{"formula": "zinc-blende InP", "sg": "F-43m", "case": "interstitial P, charge +2, spin 1/2, about C3v symmetry, nucleus: In with 5 P at 2.50 to 2.91 Å, 2.91 Å from the atom with the most spin, mean of 3 alike", "xc": "HSE06", "remark": "this charge is never the stable one", "net unpaired spin inside the atomic Voronoi polyhedron [electrons]": 0.010, "integrated s spin density inside the atomic PAW sphere [electrons]": 0.003, "site-projected net spin of p character (PAW sphere) [electrons]": -0.001, "d-orbital spin population in the atom's PAW sphere [electrons]": 0.006}
{"formula": "sinoite (disilicon dinitride oxide)", "case": "V_Si-F_O associate, charge -2, spin 1/2, about C1 symmetry, nucleus: Si with 3 N at 1.63 to 1.79 Å and 1 O at 1.66 Å, 4.46 Å from the atom with the most spin", "xc": "HSE06", "net unpaired spin inside the atomic Voronoi polyhedron [electrons]": 0.005, "integrated s spin density inside the atomic PAW sphere [electrons]": 0.001, "site-projected net spin of p character (PAW sphere) [electrons]": 0.002, "d-orbital spin population in the atom's PAW sphere [electrons]": 0.002}
{"formula": "hafnium silicate (HfSiO4)", "sg": "I4_1/amd", "case": "V_O-N_O associate, charge +2, spin 1/2, about Cs symmetry, nucleus: Hf with 6 O at 2.04 to 2.32 Å and 1 N at 2.20 Å, 2.2 Å from the atom with the most spin", "xc": "r2SCAN on HSE06 geometries", "net unpaired spin inside the atomic Voronoi polyhedron [electrons]": -0.009}
{"formula": "monoclinic hafnium oxide", "sg": "P2_1/c", "case": "N_O-C_O associate, charge 0, spin 1/2, on the O site with 4 Hf at a mean 2.20 Å and the O site with 3 Hf at a mean 2.08 Å, about C1 symmetry, nucleus: Hf with 6 O at 2.05 to 2.25 Å and 1 N at 2.55 Å, 3.87 Å from the atom with the most spin", "xc": "r2SCAN on HSE06 geometries", "remark": "this charge is never the stable one", "net unpaired spin inside the atomic Voronoi polyhedron [electrons]": 0.017}
{"formula": "diamond cubic silicon", "sg": "Fd-3m", "case": "Si_i-Sn_Si associate, charge +1, spin 1/2, about Cs symmetry, nucleus: Si with 4 Si at 2.38 to 2.39 Å, 2.77 Å from the atom with the most spin", "xc": "r2SCAN on HSE06 geometries", "remark": "this charge is never the stable one", "net unpaired spin inside the atomic Voronoi polyhedron [electrons]": 0.015}
{"formula": "alpha-quartz SiO2", "sg": "P3221", "case": "Mg on Si's site next to interstitial F, charge -2, spin 1/2, about C1 symmetry, nucleus: Si with 4 O at 1.59 to 1.62 Å, 3.25 Å from the atom with the most spin", "xc": "PBEsol on HSE06 geometries", "net unpaired spin inside the atomic Voronoi polyhedron [electrons]": 0.000}
{"formula": "3C-silicon carbide", "case": "B_C center, 3C polytype, charge 0, spin 1/2, about C1 symmetry, nucleus: C with 4 Si at 1.88 to 1.90 Å, 3.14 Å from the atom with the most spin", "xc": "r2SCAN on HSE06 geometries", "net unpaired spin inside the atomic Voronoi polyhedron [electrons]": 0.050}
{"formula": "zinc-blende gallium phosphide", "case": "V_P-V_Ga associate, charge -1, spin 1/2, about Cs symmetry, nucleus: Ga with 3 P at 2.33 to 2.34 Å, with the most spin, mean of 2 alike", "xc": "r2SCAN on HSE06 geometries", "remark": "this charge is never the stable one", "net unpaired spin inside the atomic Voronoi polyhedron [electrons]": 0.243}
{"formula": "cubic diamond (carbon)", "case": "V_C-V_C associate, charge 0, spin 1, about C2 symmetry, nucleus: C with 4 C at 1.53 to 1.55 Å, 2.43 Å from the atom with the most spin, mean of 6 alike", "xc": "r2SCAN on HSE06 geometries", "remark": "the ground state is unsure; may be spin-contaminated", "net unpaired spin inside the atomic Voronoi polyhedron [electrons]": 0.033}
{"formula": "monoclinic ZrO2", "sg": "P21/c", "case": "Ti on Zr's site, charge +1, spin 1/2, about C1 symmetry, nucleus: Ti with 7 O at 1.86 to 2.29 Å, part of the defect, 2.07 Å from the atom with the most spin", "xc": "HSE06", "remark": "a lower, rearranged state exists", "net unpaired spin inside the atomic Voronoi polyhedron [electrons]": -0.033, "integrated s spin density inside the atomic PAW sphere [electrons]": -0.002, "site-projected net spin of p character (PAW sphere) [electrons]": -0.003, "d-orbital spin population in the atom's PAW sphere [electrons]": -0.032}
{"formula": "cubic indium oxide", "case": "F_i-F_i associate, charge -1, spin 1/2, about C1 symmetry, nucleus: In with 6 O at 2.11 to 2.24 Å, 4.64 Å from the atom with the most spin", "xc": "DD-PBE0 on HSE06 geometries", "net unpaired spin inside the atomic Voronoi polyhedron [electrons]": 0.000}
{"formula": "IGZO (InGaZnO4)", "sg": "P2/m", "case": "N_i center, Ga and Zn ordered in rows, charge +2, spin 1/2, about Cs symmetry, nucleus: Ga with 5 O at 1.83 to 2.09 Å, 2.47 Å from the atom with the most spin", "xc": "DD-PBE0 on HSE06 geometries", "net unpaired spin inside the atomic Voronoi polyhedron [electrons]": -0.001}
{"formula": "beta-Si3N4", "sg": "P63/m", "case": "As on N's site, charge -1, spin 1/2, on the N site with 3 Si at a mean 1.74 Å, about C1 symmetry, nucleus: Si with 4 N at 1.73 to 1.76 Å, 3.17 Å from the atom with the most spin", "xc": "DD-PBE0 on HSE06 geometries", "remark": "this charge is never the stable one", "net unpaired spin inside the atomic Voronoi polyhedron [electrons]": 0.021}
{"formula": "diamond-cubic Ge", "sg": "Fd-3m", "case": "N on Ge's site, at the measured lattice, charge 0, spin 1/2, about C3v symmetry, nucleus: Ge with 4 Ge at 2.45 to 2.47 Å, 6.35 Å from the atom with the most spin, mean of 6 alike", "xc": "r2SCAN on HSE06 geometries", "remark": "probably depends on the cell's size; sensitive to the k-mesh", "net unpaired spin inside the atomic Voronoi polyhedron [electrons]": 0.010}
{"formula": "HZO (HfZrO4)", "sg": "Pc", "case": "V_Zr center, polar orthorhombic phase, Hf and Zr in alternate (001) planes, charge -3, spin 1/2, about C1 symmetry, nucleus: Hf with 7 O at 2.01 to 2.31 Å, 4.17 Å from the atom with the most spin", "xc": "HSE06", "remark": "this charge is never the stable one", "net unpaired spin inside the atomic Voronoi polyhedron [electrons]": 0.007, "site-projected net spin of p character (PAW sphere) [electrons]": 0.002, "d-orbital spin population in the atom's PAW sphere [electrons]": 0.004}